Calculated properties

Compound & System & Method & Remark & Result \\
\hline
CH$_{3}$C(CH$_{2}$)CH$_{3}$(ads) → CH$_{3}$C(CH$_{2}$)CH$_{2}$(ads) + H(ads) on NiAl(110) with mixed Al/Ni termination & - & optB88-vdW//rev-vdW-DF2 & not checked against measurements & ΔE$_{rxn}$ (species adsorbed separately) 0.32 eV \\
N$_{2}$* → 2 N* on the Si-terminated (112) surface of tetragonal MoSi$_{2}$ with 9.7 preadsorbed N atoms per nm² & 1.24 nm² surface supercell & RPBE//rev-vdW-DF2 & not checked against measurements; the surface itself rearranges; the layer rearranges into a lower form than its reference; the layer has a lower arrangement that the search missed; may include a further rebuilding of the surface & ΔE$_{rxn}$ (species adsorbed separately) -0.27 eV \\
IrCl$_{2}$* → IrCl* + Cl* step on the Si-terminated IrSi(011) slab (axes b < a < c) & - & r2SCAN+rVV10//rev-vdW-DF2 & this method puts whole depositions too far uphill & ΔE$_{rxn}$ (species adsorbed separately) -0.59 eV \\
bare W(110) & reaction HfCl4 → HfCl3* + Cl* at a full inhibitor layer of butylamine (bound by BuNH2 → C4H10N* + ½ H2; 6.1 per nm²), less one molecule per cell,, 1.48 nm² cell & optB88-vdW//r2SCAN+rVV10 & not checked against measurements; the inhibitors move aside, over an unknown barrier & E(adsorbed products) − E(separated reactants) 0.51 eV \\
the reaction HCOO* → HCO* + O* on Ir(211) & - & RPBE//rev-vdW-DF2 & not checked against measurements & ΔE$_{rxn}$ (species adsorbed separately) 0.07 eV \\
amorphous Ta2O5 with 4.7 OH per nm² & reaction Hf(NEtMe)4 → Hf(NEtMe)3* + NEtMe* (Hf(NEtMe)4 = tetrakis(ethylmethylamido)hafnium), 1.27 nm² cell & ωB97M-V//r2SCAN+rVV10 & not checked against measurements; one patch of a glass that a learned potential made; other bonds change too; the slab has a lower form & E(adsorbed products) − E(separated reactants), with the surface annealed -1.81 eV \\
clean (110) facet of Mo & reaction GaMe3 → GaMe2* + Me* (GaMe3 = trimethylgallium) at a full inhibitor layer of aniline (bound by aniline → C6H6N* + ½ H2; 2.6 per nm²), less one molecule per cell,, 1.54 nm² surface unit cell & r2SCAN+rVV10 & not checked against measurements & E(adsorbed products) − E(separated reactants) -2.41 eV \\
a-TiO$_{2}$ with an OH site density of 4.1 sites/nm² & reaction HfCp2Cl2 → Hf(C5H5)2Cl* + Cl* (HfCp2Cl2 = dichlorobis(cyclopentadienyl)hafnium), 1.46 nm² surface unit cell & HSE06-D3(BJ)//r2SCAN+rVV10 & not checked against measurements; one patch of a glass that a learned potential made & E(adsorbed products) − E(separated reactants), with the surface annealed -1.75 eV \\
CaMgSi$_{2}$O$_{6}$ with an amorphous structure & reaction Si-O + H2O → Si-OH + H-O of one molecule with one Si-O bond, at one 1.61 Å bond between the attacked Si (bonded to 4 O) and the leaving O (bonded to 1 Si and 3 Ca, at 94°, 105° and 136° to the bond), selected for its low transition state & PBE0-D3(BJ) on r2SCAN+rVV10 geometries & the same calculation in r2SCAN+rVV10 missed its lab check on reaction energies; a learned potential made the glass; other bonds change too; the search is unsure in glasses with a metal; the attacked bond doesn't fully break & energy of reaction from the separated gas molecule and glass, negative when energetically favored -0.11 eV \\
bare CoSi2(111), ending in a Si-Co-Si trilayer & reaction Hf(NMe2)4 → C8H23HfN4* + H* (by C-H scission; Hf(NMe2)4 = tetrakis(dimethylamido)hafnium), 1.10 nm² cell & rev-vdW-DF2//r2SCAN+rVV10 & not checked against measurements & E(adsorbed products) − E(separated reactants) -2.23 eV \\
the reaction BH* → B* + H* on Cu(111) & - & RPBE//rev-vdW-DF2 & not checked against measurements & ΔE$_{rxn}$ (species adsorbed separately) 1.09 eV \\
hydroxylated m-ZrO$_{2}$($\bar{1}$11) slab carrying 4.5 bridging OH per nm² & reaction OH* + BuSH → SBu* + H2O (BuSH = butanethiol), 1.33 nm² surface unit cell & HSE06-D3(BJ)//r2SCAN+rVV10 & not checked against measurements & E(adsorbed products) − E(separated reactants) -1.55 eV; overall reaction energy, separated reactants to separated products -0.51 eV; ΔE$_{des}$ (gaseous product) 1.04 eV \\
Si(100) 2×1 with both atoms of every dimer bearing one Cl & etch step (*Ge)SiCl3 → *GeCl + SiCl2(g) (SiCl2 leaving; once the site has reacted with 2 Cl2; Ge in place of two of the site's Si neighbours), surface unit cell of 1.18 nm² & RPBE//r2SCAN+rVV10 & r2SCAN+rVV10 missed its lab check on desorption; includes the strain of a crowded layer & E$_{rxn}$ to the isolated products -0.39 eV; energy to desorb the gaseous product -0.77 eV \\
a-HfO$_{2}$ with an OH site density of 6.7 sites/nm² & reaction SiPh(OMe)3 → SiPh(OMe)2* + OMe* (SiPh(OMe)3 = trimethoxy(phenyl)silane), 1.19 nm² surface unit cell & rev-vdW-DF2//r2SCAN+rVV10 & not checked against measurements; one patch of a glass that a learned potential made; other bonds change too & E(adsorbed products) − E(separated reactants) -1.33 eV \\
a-SiOCN containing 11 at.% H (Si$_{40}$O$_{40}$N$_{18}$C$_{10}$H$_{14}$ cell) & reaction Si-C + HF → Si-F + H-C of one molecule with one Si-C bond, one typical scissile bond of 1.86 Å, first coordination shell of the attacked Si: 2 O, 1 N, 1 C, of the leaving C: 2 H, 2 Si at 109°, 110° and 112° from the bond & PBE0-D3(BJ) on r2SCAN+rVV10 geometries & the same calculation in r2SCAN+rVV10 missed its lab check on reaction energies; the glass is a bond-switching model & energy of reaction from the separated gas molecule and glass, negative when energetically favored -0.51 eV \\
the reaction SiH3Br* → SiH2Br* + H* on Si-terminated TaSi2(10-12) & - & optB88-vdW//rev-vdW-DF2 & not checked against measurements & ΔE$_{rxn}$ (species adsorbed separately) -0.78 eV \\
the reaction MoOBr4* → MoOBr3* + Br* on Si-terminated Mo3Si(110) & - & RPBE//rev-vdW-DF2 & this method puts whole depositions too far uphill & ΔE$_{rxn}$ (species adsorbed separately) -0.43 eV \\
amorphous Zr2Al2O7 & reaction Al-O + H2O → Al-OH + H-O of one molecule with one Al-O bond, lowest found in a search over such bonds & r2SCAN+rVV10 & this method missed its lab check on reaction energies; a learned potential made the glass; the search is unsure in glasses with a metal; the attacked bond doesn't fully break & energy of reaction from the separated gas molecule and glass, negative when energetically favored -0.86 eV \\
SiFN(CH$_{3}$)$_{2}$* → SiN(CH$_{3}$)$_{2}$* + F* on the Si-terminated NbSi$_{2}$(10$\bar{1}$2) surface & - & optB88-vdW//rev-vdW-DF2 & not checked against measurements & ΔE$_{rxn}$ (species adsorbed separately) 0.10 eV \\
the reaction RuO(EtCp)* → RuO* + (EtCp)* on Ru(0001) & - & r2SCAN+rVV10//rev-vdW-DF2 & this method puts whole depositions too far uphill & ΔE$_{rxn}$ (species adsorbed separately) -0.11 eV \\
H-covered Ge(001)-2×1 & reaction H* + H* → H2(g) (recombinative desorption) at the two atoms of one dimer (Ge-H and Si-H), 2.56 nm² cell & RPBE//r2SCAN+rVV10 & not checked against measurements; other bonds change too; the surface rearranged as it relaxed & reaction energy ΔE$_{r}$ to the isolated products 1.25 eV; energy of reaction to the adsorbed products (desorption not included) 1.26 eV; desorption energy of the volatile product -0.01 eV \\
CHC* → CH* + C* on N/Ti-terminated TiN(100) & - & RPBE//rev-vdW-DF2 & not checked against measurements & ΔE$_{rxn}$ (species adsorbed separately) 2.11 eV \\
surface reaction CH$_{3}$OH* + Cl* ⟶ CH$_{3}$O* + HCl* on the Co(0001) slab & - & optB88-vdW//rev-vdW-DF2 & not checked against measurements & ΔE$_{rxn}$ (species adsorbed separately) 0.99 eV \\
OSG (SiCOH) with one methyl group per three Si atoms (modeled as Si$_{30}$C$_{10}$O$_{55}$H$_{30}$) & reaction Si-O + NH3 → Si-NH2 + H-O of one molecule with one Si-O bond, one site chosen for a low-lying TS, d(Si–O) = 1.63 Å, ∠Si–O–Si = 126°, 4 O on the attacked Si, 2 Si on the leaving O & rev-vdW-DF2 on r2SCAN+rVV10 geometries & the same calculation in r2SCAN+rVV10 missed its lab check on reaction energies; the glass is a bond-switching model & energy of reaction from the separated gas molecule and glass, negative when energetically favored 0.31 eV \\